Calculations on Si2H6* → SiH3SiH2* + H* on acac-precovered Rh(111) (1.9 acac/nm²) (1.57 nm² cell, acac: acetylacetonate) with harmonic transition-state theory on RPBE//rev-vdW-DF2 (remark: a bond is so stretched that an adsorbate may be little more than its pieces; an adsorbed state may be short-lived; the saddle is mainly another motion than the bond's breaking) yield a log10 of the backward rate constant in site⁻¹ s⁻¹ at 300 °C and unit coverages of -24.1.
With ωB97M-V//r2SCAN+rVV10, we obtain for the reaction NH3(g) → NH2* + H* (dissociative adsorption; NH2 goes to the Si atom and H to the C atom) at an atom of a step's edge and a top atom bonded to it (bare C and bare Si) on otherwise hydrogen-covered (0001) face of 4H-SiC with bilayer steps (2.62 nm² simulation cell) (remark: not checked against measurements) a ΔE_ads before reaction (negative if bound) of -1.90 eV and an energy change on going from the separated reactants to the product of -3.64 eV.
Calculations on the (118)[1-10] symmetric tilt grain boundary in C11b WSi2 with RPBE (remark: not checked against measurements) yield a GBE (grain boundary energy) of 2.040 J m-2.
Calculations on a Zn atom (bonded to 3 O and 1 H; to 4 O without the defect; 1.72 Å from the defect) at an O vacancy holding one H (charge +1; as H on metal; the missing O was bonded to 2 Ga and 2 Zn; nearest metals Zn at 1.7 Å, Ga at 1.7 Å, Ga at 2.3 Å, Zn at 2.6 Å and Zn at 3.6 Å) in am-InGaZnO4 with HSE06 on r2SCAN geometries (remark: such values missed their lab check; a learned potential made the glass) yield a QCC C_Q for Zn-67 of 30.3 MHz.
Calculations on Cu on In's site in bixbyite In2O3 [Ia-3] (charge 0, spin 1, on the In site with 6 O at a mean 2.18 Å, about S6 symmetry, nucleus: In with 6 O at 2.13 to 2.24 Å, 3.81 Å from the atom with the most spin, mean of 6 alike) with DD-PBE0 on HSE06 geometries (remark: the sign means little, as η is near 1) yield a NQCC of ¹¹⁵In of 115 MHz.
Calculations on Hg2AsF6 [C2/m] (r2SCAN structure, axes a < c < b) with HSE06 + Boltzmann transport with a constant mean free path (remark: not checked against measurements; without dispersion, so weakly bound layers or chains may lie too far apart) yield a transverse orbital magnetoresistance Δρ/ρ at Bλ = 100 T nm (averaged over three axes) of 0.22 %, a transverse orbital magnetoresistance Δρ/ρ at Bλ = 1000 T nm (averaged over three axes) of 22 %, a longitudinal orbital magnetoresistance Δρ/ρ at Bℓ = 100 T nm, averaged over three axes of 0.006 % and a longitudinal orbital magnetoresistance Δρ/ρ at Bℓ = 1000 T nm, averaged over three axes of 0.38 %.
Calculations on Hf(NMe2)4 adsorbed on β-Si3N4(0001) with 6.0 NH2 and 6.0 NH per nm² (coverage 0.67 per nm², intact) with HSE06-D3//r2SCAN+rVV10 (remark: not checked against measurements) yield an adsorption energy, negative when adsorption is favourable of -0.95 eV.
Calculations on the aqueous cleavage of the Si-O bond of Si(OH)3-OSiH3 (a cluster model of SiO2) by F⁻ (6 further explicit waters, etchant at 1 mol/L, associative path) with r2SCAN-D4/SMD//B3LYP-D4 (remark: this method missed its lab check; the change with temperature is unreliable) yield a log10 k (Eyring, per bond, k in s⁻¹, 80 °C, 1 M etchant) of 3.8.
Calculations on ion-pair production in the gas phase (e + Sc(OH)3 → Sc(OH)2⁺ + OH⁻ + e) with B2GP-PLYP-D3(BJ)//ωB97X-D3(BJ) (remark: not checked against measurements) yield a thermodynamic threshold (T = 0 K) of 9.75 eV.
With r2SCAN + Boltzmann transport with a constant relaxation time, we obtain for ZrIrSn [P-62c] (crystal structure from r2SCAN) (remark: this method missed its lab check on Hall coefficients for a constant mean free path; so anisotropic that a polycrystal's value can lie far from the mean) an ordinary Hall effect (OHE) coefficient in a weak a-axis magnetic field at 295 K (negative for electrons) of -0.027 ×10⁻¹⁰ m³/C, an ordinary Hall coefficient R_0 in the low-field limit (T = 295 K, H ∥ c, negative for electrons) of -4.47 ×10⁻¹⁰ m³/C and an ordinary Hall effect (OHE) coefficient averaged over orientations at 295 K (weak field, negative for electrons) of -1.51 ×10⁻¹⁰ m³/C.
With r2SCAN+rVV10, we obtain for the reaction PhCOOH → C7H5O2* + H* (by C-H scission; PhCOOH = benzoic acid) on W(110) (clean surface) (1.13 nm² periodic slab model) (remark: not checked against measurements) a reaction energy before product desorption, relative to the separated reactants of -4.48 eV.
With scalar-relativistic LDA, we obtain for the Ar + Kr system (two neutral atoms in free space) (lowest-energy state found, separate α and β spatial orbitals) (remark: unlike r2SCAN's) a number of unpaired electrons (n_α − n_β) at r = 1.1 Å of 0.00.